Computed values

Within HSE06-D3(BJ)//r2SCAN+rVV10, the reaction ZrI4* → Zr vacancy + ZrI4(g) at a top Zr atom (originally bonded to already come out onto the surface, 6.4 Å from its site, and has 6 F) on fluorinated monoclinic ZrO2(-111), with 18.0 F per nm² (in a rebuilt form of the surface, 1.33 nm² cell) (remark: not checked against measurements; a state may be metastable; includes a rearrangement of the surface; the surface has many rebuilt forms, and lower ones may exist; the surface is metastable, as it has a lower form) is found to have a desorption energy of the volatile etch product of 2.52 eV.
polar orthorhombic (Pca21) Hf0.5Zr0.5O2 with Ti on 6.25% of the cation sites ((111) thin film, in-plane biaxial strain +1%, one Hf15Zr15Ti2O64 quasirandom supercell, homogeneous ferroelectric switching with the path passing through the tetragonal polymorph) was studied in r2SCAN meta-GGA (remark: not checked against measurements), where its polarisation switching barrier equals 53.8 meV per formula unit, its relative energy of the reversed state (initial state = 0, dopants not redistributed) equals 4.5 meV per formula unit and its half the switched polarization along c equals 46.9 μC cm⁻².
Ca2Os3B5 (C2, monoclinic) (structure optimized with r2SCAN, axes chosen so that a > c > b) was studied in HSE06 + Boltzmann transport with a constant relaxation time (remark: the same calculation in r2SCAN missed its lab check on Hall coefficients for a constant mean free path; the mean Hall coefficient's sign depends on the scattering that is assumed), where its 295 K ordinary Hall coeff. (low field, avg. over directions, − for electrons, + for holes) equals 0.500 ×10⁻¹⁰ m³/C.
Within harmonic transition-state theory on optB88-vdW//rev-vdW-DF2, the reaction Co(iPr-amd)2* + H* → Co(iPr-amd)* + HiPr-amd* on Co(0001) (HiPr-amd: N,N'-diisopropylacetamidine, iPr-amd: N,N'-diisopropylacetamidinate) (remark: the same calculation in rev-vdW-DF2 missed its lab check on barriers; the saddle is only one stage's, and another may be higher; the barrier may be far too high, as the path may not begin at the reactant's lowest pose; DFT didn't follow the whole path) is found to have a log10(k_f/s⁻¹) at 200 °C, per site at unit coverages of -14.2, a log10(k_f/s⁻¹) at 300 °C, per site at unit coverages of -9.8, a log10(k_f/s⁻¹) at 400 °C, per site at unit coverages of -6.7 and a log10 of the reverse reaction rate per site in s⁻¹ at unit coverages and 300 °C of -8.6.
Within LAK on r2SCAN geometries, a Zn atom (neighbours O at 1.90, 1.97 and 1.99 Å; nearest metal Ga at 2.68 Å; 1.96 Å from the defect) at an O vacancy (charge +1; the missing O was bonded to 1 In, 1 Ga and 2 Zn; nearest metals Ga at 1.9 Å, Zn at 2.0 Å, Zn at 2.4 Å, In at 2.6 Å and In at 3.4 Å) in a-InGaZnO (In:Ga:Zn = 3:1:2) (remark: a learned potential made the glass; this form is never the stable one in HSE06) is found to have an integrated s spin density within the atom's PAW sphere of 0.041 electrons, an atomic p spin population (PAW sphere) of 0.054 electrons and an atomic d spin population ρ_d within the PAW radius of 0.012 electrons.
Si-O scission by HO2⁻(aq) (no O-O scission in the anion, SiO2 modeled as the cluster SiF3-OSi(OH)3) (1 M etchant, 3 more waters treated explicitly, associative channel) was studied in ωB97M-V/SMD//B3LYP-D4 (remark: this method missed its lab check), where its G(TS4) − G(separated reactants) at 25 °C (TS4 involving 2 H transfers) equals -21.7 kJ mol⁻¹, its free energy of the adduct INT4 relative to the isolated reactants at 25 °C equals -23.5 kJ mol⁻¹, its relative free energy ΔG of the adduct IM5 at 25 °C (separated reactants taken as zero) equals -34.7 kJ mol⁻¹, its G(TS6, Si-O breaking) − G(separated reactants) at 25 °C equals -28.3 kJ mol⁻¹ and its Gibbs free energy of the product complex relative to the separated reactants at 25 °C equals -58.9 kJ mol⁻¹.
A nitrogen antisite on the aluminum site in AlN (charge +1, spin 1/2, about Cs symmetry, nucleus: N with 3 N at 1.44 to 1.45 Å, part of the defect and with the most spin) was studied in HSE06 hybrid DFT, where its ¹⁴N HFC principal value A_ii (lowest in magnitude) equals 64.1 MHz, its ¹⁴N principal hyperfine coupling constant (middle by magnitude) equals 64.2 MHz, its principal ¹⁴N hyperfine coupling constant of largest magnitude equals 168 MHz and its core spin-polarisation contribution to the ¹⁴N Fermi contact term equals -34.7 MHz.
Within r2SCAN ΔSCF on r2SCAN+rVV10 geometries, a surface O atom (bonded to Si, and to Ti of the adsorbate; 0.1 Å below the adsorbate-free surface's top heavy atom) beside reacted Ti(NEtMe)4 (turned into C12H33N4Ti (with H from the slab, on O)) on α-cristobalite SiO2(101) with 4.9 single silanols per nm² (coverage 0.61 per nm²) (remark: its lab check passed, but had no case like this; other products may be lower) is found to have a BE(O 1s) relative to E_vac of the surface prior to adsorption (single-line experimental calibration) of 535.67 eV, an O 1s CLS relative to the substrate component of -2.30 eV, an initial-state term of ΔE_B(O 1s) relative to the substrate line of -1.37 eV and a core-hole screening contribution to the O 1s BE shift relative to the substrate signal of -0.93 eV.
Ga-site Cu in free-standing GaS single layer was studied in rev-vdW-DF2, where its stable charge state at midgap Fermi level equals 0.00 e.
Within PBE0-D3(BJ), gaseous GeEt is found to have a R(Ge-C), central atom-ligand of 1.990 Å, an IAO charge on the central Ge of 0.23 e and a q_Bader(Ge), central atom of 0.42 e.
the gas-phase ion-pair formation e⁻ + PMe2(NHMe) → PMe(NHMe)⁺ + CH3⁻ + e⁻ was studied in ωB97M-V//ωB97X-D3(BJ) (remark: not checked against measurements), where its thermodynamic threshold (T = 0 K) equals 9.25 eV.
Within r2SCAN meta-GGA, H_i point defect near the interface of a-HfO2 on a-Al2O3 (depth of 4.5 Å in amorphous HfO2 from interface 2, 1 O neighbor(s) in charge state +1, 2 Hf neighbor(s) in charge state -1, E_F = E_VBM of a-HfO2, referenced to molecular H2) (remark: one site in one model; not converged with the cell's size; not checked against measurements) is found to have an E_f (q = -1) of 3.05 eV.
Si on In's site next to interstitial O in bixbyite In2O3 (Ia-3) (charge -1, on the In site with 6 O at 2.13 to 2.23 Å, atom: Si with 4 O at 1.63 to 1.67 Å, part of the defect) was studied in HSE06 ΔSCF on r2SCAN geometries (remark: such values missed their lab check; the frozen core may make Si's shifts 10 to 20% too large), where its Si 2p core-level shift with respect to Si_In in the +1 charge state equals -1.40 eV.
A silicon-site vacancy in β-Si3N4 (charge -1, spin 1/2, about C1 symmetry, nucleus: Si with 4 N at 1.69 to 1.75 Å, 1.69 Å from the atom with the most spin) was studied in r2SCAN on HSE06 geometries (remark: the isotropic part lacks core polarization), where its isotropic HFCC of ²⁹Si equals 28.2 MHz and its ²⁹Si dipolar hyperfine coupling T (A∥ = a_iso + 2T) equals -1.20 MHz.
Ca+Hf co-substituted GaN in the zinc blende structure (cation site fractions: Ca 16.7%, Hf 16.7%) (cell and ions relaxed to zero stress, single Ga32Ca8Hf8N48 SQS cell) was studied in r2SCAN meta-GGA (remark: not checked against measurements), where its lattice constant a equals 4.695 Å.
gaseous Co(OMe)2⁻ (triplet, anion of: dimethoxocobalt) was studied in ωB97X-D3(BJ), where its distance from central Co to ligand O equals 1.842 Å and its bond angle ∠(O–Co–O) equals 174 deg.
the surface reaction RhCl(CO)_ads → RhCl_ads + CO_ads on Rh(111) with an O precoverage of 7.9 × 10¹⁴ atoms/cm² (simulation cell of 1.01 nm² in the surface plane) was studied in RPBE//rev-vdW-DF2 (remark: this method puts whole depositions too far uphill; the layer rearranges into a higher form than its reference, and a lower one may exist; the search may have missed a lower arrangement of the layer), where its energy change of the surface reaction, each species adsorbed on its own equals 0.09 eV.
Within HSE06 (partly with r2SCAN force constants) + T-matrix and Boltzmann transport, gallium on the silicon site in 3C-SiC (F-43m, cubic) (1×10²⁰ cm⁻³ of defects in the -1 charge state, neglecting phonon-carrier scattering) (remark: the same calculation in r2SCAN missed its lab check on dopants that give free carriers; may not be converged in the phonon mesh) is found to have a lattice thermal conductivity at 300 K with defect scattering from the mass difference only of 285 W m⁻¹ K⁻¹.
Within r2SCAN with semicore states, an O atom (bonded to 3 In and 1 Ga at 1.85 to 2.61 Å) in amorphous In-Ga-Zn oxide (In:Ga:Zn = 2:1:1) (defect-free, quenched sample 2) (remark: such values missed their lab check; a learned potential made the glass) is found to have a ¹⁷O C_Q of 4.50 MHz.
Within harmonic transition-state theory on optB88-vdW//rev-vdW-DF2, the surface reaction AlClF_ads → AlF_ads + Cl_ads on NiAl(110), Al/Ni termination (remark: the same calculation in rev-vdW-DF2 missed its lab check on barriers; the saddle has no imaginary mode on a rigid slab) is found to have a base-10 logarithm of the forward reaction rate constant in s⁻¹ at 200 °C of 5.7, a base-10 logarithm of the forward reaction rate constant in s⁻¹ at 300 °C of 7.0, a base-10 logarithm of the forward reaction rate constant in s⁻¹ at 400 °C of 7.8 and a log10 of the reverse reaction rate per site in s⁻¹ at unit coverages and 300 °C of 12.1.
Within GGA-PBEsol, Sr2Pd (Pnma, orthorhombic) (DFT-r2SCAN optimised structure, b_0 < a_0 < c_0) is found to have a ⟨v_F⟩ of 3.95 ×10⁵ m/s.
Within ωB97M-V//ωB97X-D3(BJ), gas-phase elimination of an atomic chlorine anion from C2F3Cl⁻ to leave C2F3 (parent molecule: chlorotrifluoroethylene) (remark: not checked against measurements) is found to have a ΔE_diss(0 K) of 0.84 eV.
The reaction Ga(CH3)* + F* + Al(CH3)3(g) → Ga(CH3)2* + AlF(CH3)2(g) at a top Ga atom (originally bonded to 5 F) on amorphous GaF3 (1.39 nm² cell) was studied in rev-vdW-DF2//r2SCAN+rVV10 (remark: not checked against measurements; a state may be metastable; one site of one small amorphous model), where its reaction energy of the ligand's uptake equals -0.35 eV.
Within transition-state theory on PBEsol with r2SCAN+rVV10's prefactor, an isolated Si adatom on Ag(111) (remark: the same calculation in r2SCAN+rVV10 missed its lab check on barriers; the prefactor is assumed, and may be tenfold off) is found to have a per-path rate constant for adatom exchange with a surface atom at 25 °C of 17 s⁻¹, a per-path rate constant for adatom exchange with a surface atom at 100 °C of 3200 s⁻¹, a per-path rate constant for adatom exchange with a surface atom at 250 °C of 1.2e+06 s⁻¹ and a per-path rate constant for adatom exchange with a surface atom at 400 °C of 3.4e+07 s⁻¹.